PBEsol run on Ca3IrAl3Si2, (10-10) film, about 12 Å thick (on the ordered crystal's own axes), with Sr for the outermost Ca finished: DOS near E_F (about ±0.2 eV) = 0.612 states/eV per atom
PBEsol run on Mg4Pt5Cu in P4/mmm, (110) surface, 8.3 Å film (remark: doubtful) finished: DOS near E_F (about ±0.2 eV) = 0.355 states/eV per atom
r2SCAN run on Zr2W2C3 in R-3m, (11-20) surface, 7.8 Å film (remark: doubtful: the cells may differ in a second way, such as a distortion that only some of them made, so their differences needn't come from the stated change) finished: DOS near E_F (about ±0.2 eV) = 0.230 states/eV per atom
HSE06 run on IrMoZrHf(110) slab in F-43m, No. 216, 9.2 Å film finished: DOS near E_F (about ±0.2 eV) = 0.756 states/eV per atom